{"compound": "ordered Co2FeSi0.25Ge0.75", "space_group": "Pm-3m, #221", "method": "LAK", "formation energy [eV/atom]": -0.23}
{"compound": "ordered Pb3SnTe0.5S1.5Se2", "space_group": "Cm, #8", "method": "GGA-PBEsol", "formation energy [eV/atom]": -0.49}
{"compound": "Zr6AlN", "space_group": "R-3, #148", "method": "GGA-PBEsol", "formation energy [eV/atom]": -0.59}
{"compound": "Ga7As5Sb2", "space_group": "R3m, #160", "method": "r2SCAN+rVV10", "formation energy [eV/atom]": -0.34}
{"compound": "Fe2SN3", "space_group": "Pm", "method": "MACE-MPA-0 (machine-learned potential)", "remark": "doubtful: it relaxed to a cell whose proportions differ from the given one's by over 8%", "formation energy [eV/atom]": 0.24}
{"compound": "Sc2V2As3PO16", "space_group": "Cm, #8", "method": "GGA-PBEsol", "formation energy [eV/atom]": -2.09}
{"compound": "ordered Ba0.5Sr0.5BiCuS3", "space_group": "Amm2, #38", "method": "WC", "remark": "doubtful: it includes the strain energy of another functional's geometry", "formation energy [eV/atom]": -0.96}
{"compound": "Ga2Al5P4Sb3", "space_group": "R3m, #160", "method": "r2SCAN+SOC", "formation energy [eV/atom]": -0.42}
{"compound": "Ga4Si2TeSe", "space_group": "I-4", "method": "PET-OMAD-S (machine-learned potential)", "formation energy [eV/atom]": -0.17}
{"compound": "V6NiP", "space_group": "P3", "method": "vdW-DF2", "remark": "doubtful: it includes the strain energy of another functional's geometry", "formation energy [eV/atom]": -0.21}
{"compound": "PuRuB4", "space_group": "Cmmm, #65", "method": "GGA-PBEsol", "remark": "not the ground state", "formation energy [eV/atom]": -0.62}
{"compound": "KBiSSe", "space_group": "R3m", "method": "HSE", "formation energy [eV/atom]": -0.84}
{"compound": "Cu3Ga8Ge4", "space_group": "C2, #5", "method": "optPBE-vdW", "remark": "doubtful: it includes the strain energy of another functional's geometry", "formation energy [eV/atom]": 0.06}
{"compound": "HgZn2SSe2", "space_group": "Imm2, #44", "method": "HSE", "formation energy [eV/atom]": -0.68}
{"compound": "Ru5CoAl6", "space_group": "Cmmm, #65", "method": "r²SCAN", "formation energy [eV/atom]": -0.69}
{"compound": "Ba2VO4", "space_group": "P21/c", "method": "r2SCAN+rVV10", "remark": "doubtful: it includes the strain energy of another functional's geometry", "formation energy [eV/atom]": -3.05}
{"compound": "Ga2Se3", "space_group": "I41md", "method": "GGA-PBEsol", "formation energy [eV/atom]": -0.55, "experiment": "Ga2Se3 (phase not stated): formation enthalpy -406 kJ/mol (298 K, emf cell)"}
{"compound": "Ti3MoC4", "space_group": "R-3m, #166", "method": "r²SCAN", "formation energy [eV/atom]": -0.82}
{"compound": "HfTaTi2Se8", "space_group": "Cm, #8", "method": "r2SCAN+SOC", "remark": "doubtful: it includes the strain energy of another functional's geometry", "formation energy [eV/atom]": -1.25}
{"compound": "Pd4Co3CuO8", "space_group": "R-3m, #166", "method": "SOGGA11", "remark": "doubtful: it includes the strain energy of another functional's geometry", "formation energy [eV/atom]": -0.46}
{"compound": "Zr3SnN", "space_group": "Cmcm", "method": "r2SCAN+rVV10", "formation energy [eV/atom]": -1.20}
{"compound": "CoS2O6F2", "space_group": "P-3", "system": "sheet, 1 layer", "method": "rVV10", "formation energy [eV/atom]": -1.39}
{"compound": "Sr2Pd4ZnSi3", "space_group": "P-4m2", "method": "GGA-PBEsol", "formation energy [eV/atom]": -0.74}
{"compound": "Sr3Bi2O", "space_group": "Cmcm, #63", "method": "SevenNet-0 (machine-learned potential)", "formation energy [eV/atom]": -1.47}